crystal & space group & case & method & result & experiment \\
\hline
orthorhombic Be$_{2}$BaS$_{3}$ & Cmcm, No. 63 & - & r2SCAN & ρ 3.46 g cm⁻³; crystal binding energy relative to isolated atoms 4.69 eV atom⁻¹ & - \\
LiMgP & P4/nmm & - & r2SCAN & ρ 1.82 g cm⁻³; formation energy with respect to competing phases 151 meV atom⁻¹; crystal binding energy relative to isolated atoms 2.98 eV atom⁻¹ & - \\
LiHo2Al & Fm-3m & - & r2SCAN & ρ 6.38 g cm⁻³; formation energy with respect to competing phases 9 meV atom⁻¹; total density of states (TDOS) at E$_{F}$ 0.63 per eV per atom & - \\
TlAg2RhF6 & R-3 & - & r2SCAN & ρ 6.77 g cm⁻³; crystal binding energy relative to isolated atoms 3.46 eV atom⁻¹ & - \\
hexagonal ZrPbS$_{2}$ & P6$_{3}$/mmc, No. 194 & - & PBEsol & ρ 6.30 g cm⁻³; total density of states (TDOS) at E$_{F}$ 0.47 per eV per atom & - \\
triclinic TlRb$_{2}$SbI$_{6}$ & P-1, No. 2 & - & r2SCAN+rVV10 & ρ 4.55 g cm⁻³; crystal binding energy relative to isolated atoms 2.51 eV atom⁻¹ & - \\
Ba2LaAg5S6 & C2/m & - & r2SCAN & ρ 5.66 g cm⁻³; formation energy with respect to competing phases -18 meV atom⁻¹; crystal binding energy relative to isolated atoms 4.13 eV atom⁻¹ & - \\
tetragonal Zn$_{2}$KAs$_{2}$ & I4/mmm, No. 139 & - & PBEsol & ρ 4.72 g cm⁻³; total density of states (TDOS) at E$_{F}$ 0.28 per eV per atom & - \\
tetragonal Y$_{2}$ON & I4$_{1}$/amd, No. 141 & - & r2SCAN & ρ 6.08 g cm⁻³; formation energy with respect to competing phases 34 meV atom⁻¹; crystal binding energy relative to isolated atoms 6.55 eV atom⁻¹; total density of states (TDOS) at E$_{F}$ 0.23 per eV per atom & - \\
AlTi$_{3}$C$_{2}$ MAX phase & - & - & r2SCAN & ρ 4.25 g cm⁻³; formation energy with respect to competing phases -9 meV atom⁻¹; crystal binding energy relative to isolated atoms 6.36 eV atom⁻¹; total density of states (TDOS) at E$_{F}$ 0.28 per eV per atom & density = 4.2 g/cm³ (312 MAX phase) \\
NaOsO3 & Cmcm & - & r2SCAN & ρ 7.83 g cm⁻³; formation energy with respect to competing phases 48 meV atom⁻¹; crystal binding energy relative to isolated atoms 4.93 eV atom⁻¹ & - \\
monoclinic SbAsF$_{6}$ & Pm, No. 6 & - & r2SCAN & ρ 3.87 g cm⁻³; formation energy with respect to competing phases 7 meV atom⁻¹; crystal binding energy relative to isolated atoms 3.70 eV atom⁻¹ & - \\
tetragonal HgNa & I4/mmm, No. 139 & - & r2SCAN & ρ 7.36 g cm⁻³; formation energy with respect to competing phases -16 meV atom⁻¹; crystal binding energy relative to isolated atoms 1.03 eV atom⁻¹; total density of states (TDOS) at E$_{F}$ 0.42 per eV per atom & - \\
orthorhombic SnO$_{4}$C & Amm2, No. 38 & - & r2SCAN+rVV10 & ρ 5.59 g cm⁻³; crystal binding energy relative to isolated atoms 5.10 eV atom⁻¹ & - \\
Nd3InC & Pm-3m, cubic & - & r2SCAN & ρ 6.87 g cm⁻³; formation energy with respect to competing phases -40 meV atom⁻¹; total density of states (TDOS) at E$_{F}$ 0.30 per eV per atom & - \\
monoclinic Fe$_{2}$Sc$_{2}$Ge$_{2}$C & C2/m, No. 12 & - & r2SCAN & ρ 5.77 g cm⁻³; formation energy with respect to competing phases -16 meV atom⁻¹; crystal binding energy relative to isolated atoms 5.21 eV atom⁻¹; total density of states (TDOS) at E$_{F}$ 0.35 per eV per atom & - \\
monoclinic SnLa$_{2}$S$_{4}$ & Cc, No. 9 & - & r2SCAN+rVV10 & ρ 5.12 g cm⁻³; formation energy with respect to competing phases 43 meV atom⁻¹; crystal binding energy relative to isolated atoms 5.38 eV atom⁻¹ & - \\
rhombohedral Ti$_{4}$CN$_{3}$ & R-3m, No. 166 & - & r2SCAN & ρ 5.29 g cm⁻³; formation energy with respect to competing phases 11 meV atom⁻¹; crystal binding energy relative to isolated atoms 6.81 eV atom⁻¹; total density of states (TDOS) at E$_{F}$ 0.35 per eV per atom & - \\
orthorhombic Sn$_{2}$NaAs$_{3}$ & Cmc2$_{1}$, No. 36 & - & PBEsol & ρ 4.84 g cm⁻³ & - \\
delafossite FeAgO$_{2}$ & R-3m, No. 166 & - & r2SCAN & ρ 6.57 g cm⁻³; formation energy with respect to competing phases -6 meV atom⁻¹; crystal binding energy relative to isolated atoms 4.42 eV atom⁻¹ & density = 6.39 g/cm³ (delafossite, single crystal, Berman balance in toluene) \\
orthorhombic ZnCa$_{2}$P$_{2}$ & Ibam, No. 72 & - & r2SCAN & ρ 3.14 g cm⁻³; crystal binding energy relative to isolated atoms 3.60 eV atom⁻¹ & - \\
monoclinic TiO$_{5}$S & Cc, No. 9 & - & r2SCAN & ρ 3.15 g cm⁻³; formation energy with respect to competing phases 23 meV atom⁻¹; crystal binding energy relative to isolated atoms 5.32 eV atom⁻¹ & TiO5S (phase not stated): density = 2.96 g/cm³ \\
TeO2 & P-421m & - & PBEsol & ρ 5.19 g cm⁻³ & TeO2 (tetragonal, P41212): density = 5.99 g/cm³ (298 K, X-ray density) \\
LaAu2Si2 & I4/mmm & - & r2SCAN+rVV10 & ρ 10.10 g cm⁻³; formation energy with respect to competing phases -40 meV atom⁻¹; crystal binding energy relative to isolated atoms 5.00 eV atom⁻¹; total density of states (TDOS) at E$_{F}$ 0.26 per eV per atom & - \\
orthorhombic NiZr$_{3}$O & Cmcm, No. 63 & - & r2SCAN & ρ 7.21 g cm⁻³; formation energy with respect to competing phases -25 meV atom⁻¹; crystal binding energy relative to isolated atoms 6.31 eV atom⁻¹; total density of states (TDOS) at E$_{F}$ 0.63 per eV per atom & - \\
tetragonal Zn$_{5}$O$_{4}$Cl$_{2}$ & P-4m2, No. 115 & - & r2SCAN+rVV10 & ρ 4.81 g cm⁻³; formation energy with respect to competing phases 39 meV atom⁻¹; crystal binding energy relative to isolated atoms 3.60 eV atom⁻¹ & - \\
Mg2Ni2H3 & R-3m & - & r2SCAN & ρ 4.45 g cm⁻³; crystal binding energy relative to isolated atoms 3.02 eV atom⁻¹; total density of states (TDOS) at E$_{F}$ 0.228 per eV per atom & - \\
B2 BeCu & - & - & r2SCAN & ρ 6.31 g cm⁻³; formation energy with respect to competing phases -2 meV atom⁻¹; crystal binding energy relative to isolated atoms 3.96 eV atom⁻¹; total density of states (TDOS) at E$_{F}$ 0.23 per eV per atom & - \\
triclinic Zn$_{2}$P$_{2}$S$_{6}$ & P-1, No. 2 & spin-unpolarized & r2SCAN+rVV10 & ρ 3.00 g cm⁻³; crystal binding energy relative to isolated atoms 3.41 eV atom⁻¹ & Zn2P2S6 (monoclinic, C2/m): density = 3.18 g/cm³ \\
monoclinic Tl$_{9}$Tb & P2/m, No. 10 & - & r2SCAN & ρ 11.26 g cm⁻³; formation energy with respect to competing phases 53 meV atom⁻¹; total density of states (TDOS) at E$_{F}$ 0.49 per eV per atom & - \\
cubic TiHf$_{3}$BN$_{3}$ & Pm-3m, No. 221 & - & r2SCAN & ρ 11.29 g cm⁻³; crystal binding energy relative to isolated atoms 7.14 eV atom⁻¹; total density of states (TDOS) at E$_{F}$ 0.35 per eV per atom & - \\
trigonal CdSb$_{2}$O$_{6}$ & P-31m, No. 162 & - & r2SCAN & ρ 6.49 g cm⁻³; formation energy with respect to competing phases -47 meV atom⁻¹; crystal binding energy relative to isolated atoms 4.12 eV atom⁻¹ & - \\